LAK on r²SCAN geometries run on melt-quenched amorphous InGaZnO4 (quench rate 3 K/ps), O atom (neighbours Ga at 1.74 Å (which has 3 O), Zn at 1.95 Å (4 O), Zn at 2.00 Å (4 O); 3.03 Å from the defect) at an O vacancy (charge +2; the missing O was bonded to 1 In, 1 Ga and 1 Zn; nearest metals Zn at 2.2 Å, Ga at 2.5 Å, In at 2.7 Å, Ga at 3.2 Å and In at 3.4 Å) (remark: such values missed their lab check; a learned potential made the glass) finished: C_Q (e²qQ/h) of ¹⁷O = 5.45 MHz, quadrupolar asymmetry parameter ηQ = 0.69